According to HSE06 on r²SCAN geometries, an In atom (bonded to 6 O at 2.11 to 2.24 Å) in amorphous In-Ga-Zn-O (In:Ga:Zn = 2:1:3) (defect-free, melt-quenched sample 4) (remark: such values missed their lab check, which had only other elements; a learned potential made the glass) has a nuclear quadrupole interaction constant C_Q(¹¹⁵In) of -155 MHz.

At the LAK with a full core hole on r²SCAN geometries level, an O atom (neighbours Zn at 1.92 Å (which has 4 O), In at 2.06 Å (5 O), In at 2.14 Å (6 O)) in amorphous In-Ga-Zn oxide (In:Ga:Zn = 10:1:1) (defect-free, quenched sample 3, rearranged to a lower form, 1 eV broadening, energy scale calibrated to ZnO's measured peak) (remark: not checked against measurements; a learned potential made the glass) shows an O K-edge absorption cross section at the 1st of 4 peaks of 0.81 Mb, an oxygen K-edge photoabsorption cross section at peak 2 of 4 of 0.80 Mb, an O K-edge NEXAFS cross section at the 3rd of 4 maxima of 0.80 Mb and a σ_peak (O K-edge, peak 4 of 4) of 0.40 Mb.

At the PBEsol ΔSCF on HSE06 geometries level, an O atom (bonded to 1 O at 1.44 Å, 1 In at 2.13 Å and 1 Hf at 2.34 Å; bonded to the added In; 1.3 Å into the amorphous HfO2 from the interface) at In on Hf's site (charge +1; 0.6 Å into the amorphous HfO2 from the interface) in a stack of a-HfO₂/a-InGaZn₄O₇ stack (remark: atoms' shifts narrowly missed their lab check; one small model of the interface; includes a wider rearrangement of the stack) shows a core-level shift (CLS) of O 1s from its mean binding energy inside the pristine (defect-free) amorphous HfO₂ of 2.31 eV, a ΔE_init(O 1s) relative to the mean binding energy inside defect-free a-HfO₂ of 2.38 eV and a core-hole screening part of the oxygen 1s XPS peak shift from the mean position inside the defect-free amorphous HfO₂ layer of -0.07 eV.

According to HSE06 on r²SCAN geometries, a Zn atom (bonded to 4 O; 3.35 Å from the defect) at interstitial H (charge +1; as a hydroxyl; nearest metals In at 2.7 Å, In at 2.8 Å, Zn at 2.9 Å, Zn at 2.9 Å and Ga at 3.1 Å) in amorphous In-Ga-Zn-O (In:Ga:Zn = 1:1:2) (remark: such values missed their lab check; a learned potential made the glass) has a zinc-67 quadrupolar coupling C_Q of -18.5 MHz.

According to ωB97X-D3(BJ), the first-order saddle point on the gas-phase protolysis pathway from GeH₂(OH)₂ + H₂O to GeH(OH)₃ + H₂ (singlet PES) has a forming H–H bond length of 1.10 Å and a Mayer bond order of the nascent H–H bond of 0.43.

According to harmonic transition-state theory on r²SCAN+rVV10//rev-vdW-DF2, conversion of Mo((CH₃)₃CN)2(NH₂)* to Mo((CH₃)₃CN)2* + NH₂* on the Mo/N-terminated (001) facet of β-Mo₂N (remark: the same calculation in rev-vdW-DF2 missed its lab check on barriers; the program warned about an electronic state) has a log₁₀ of the forward rate constant k_f (s⁻¹) at 200 °C of 8.4, a log₁₀ of the forward rate constant k_f (s⁻¹) at 300 °C of 9.3, a log₁₀ of the forward rate constant k_f (s⁻¹) at 400 °C of 10.0 and a log10 of the site-normalized backward rate constant in s⁻¹ at unit coverages, 300 °C of 6.9.

At the HSE06 hybrid DFT level, Ni on the Zr site (Ni_{Zr}) in monoclinic ZrO₂ (P2₁/c, #14) (M_tot = 2 μ_B at q = +2, M_tot = 1 μ_B at q = +1, metastable state at q = +2) (remark: the same atoms are lower as another defect; from an extrapolated curve; such values missed their lab check) shows a reorganization energy in charge state +2, from the optimized geometry of charge state +1 of 1.02 eV and a S (q = +2, from the q = +1 geometry) of 26.

At the HSE06 on r²SCAN geometries level, a Ga atom (bonded to 5 O at 1.85 to 2.06 Å) in amorphous ternary oxide containing gallium and zinc in a mole ratio of 1 to 2 (defect-free, melt-quenched sample 5) (remark: such values missed their lab check; a learned potential made the glass) shows a ⁷¹Ga quadrupolar coupling constant C_Q of 13.0 MHz.

At the r²SCAN+rVV10 on rev-vdW-DF2 geometries level, an ordered monolayer of the carboxylic acid C12H22O2 (R-COOH → RCOO* + ½ H2, R = undec-10-enyl) on bare Mo(110) (3.58 molecules per nm², 1 per cell) (remark: not checked against measurements) shows a φ (uncoated substrate) of 4.76 eV.

According to ωB97M-V/SMD//B3LYP-D4, the aqueous cleavage of the In-P bond of In(OH)2(H2O)-PH2 (a cluster model of InP) by acetic acid (3 further explicit waters, etchant at 1 mol/L, a path on which the metal first binds the new group) (remark: this method missed its lab check; includes the metal's uptake of water; the metal may hold too few waters) has an electronic energy change from the separated reactants to the first transition state (forming the In-O bond) of -76.2 kJ mol⁻¹, a ΔE‡_elec (separated reactants → TS2, In–O bond formation) of -101.1 kJ mol⁻¹, a ΔE_el of INT2 vs. separated reactants (scissile bond intact, new non-aqua ligand on the metal) of -108.2 kJ mol⁻¹ and an electronic energy of the third transition state (hydrogen transfer) with respect to the separated reactants of 2.8 kJ mol⁻¹.

According to r²SCAN+rVV10, the reaction Sn* + 4 F* + 2 Ga(NMe2)3(g) → Sn vacancy + SnF2(NMe2)2(g) + 2 GaF(NMe2)2(g) at a top Sn atom (originally bonded to 5 O and 1 F) on fluorinated rutile SnO₂(110) (9.3 F/nm²) (cell area 1.29 nm²) (remark: this method missed its lab check on which materials etch; sensitive to the slab's thickness) has an overall reaction energy per removed atom of 5.33 eV.

According to HSE06 hybrid DFT, O vacancy close to the GaN(0001)/Al₂SiO₅ interface (2.5 Å into the amorphous Al2SiO5 from interface 2, the N face, (000-1), of GaN against Al2SiO5, at a site bonded to 1 Al + 1 Si, Fermi level at the VBM of GaN, against O2 molecules) (remark: one site in one model; not converged with the cell's size; not checked against measurements) has a ΔE_f, charge state +1 of 2.94 eV and a ΔE_f, charge state 0 of 4.99 eV.